DFT-r2SCAN gives 6H-SiC in P63mc a shear modulus G of 203 GPa and a Young's modulus (Y) of 469 GPa. Experimentally, it has a shear modulus of 194 GPa (6H, ceramic, representative of fully dense polycrystal) and a Young's modulus of 410 GPa (α (mainly 6H), ceramic, 99.3% dense, sintered with 3700 ppm B, minor graphite).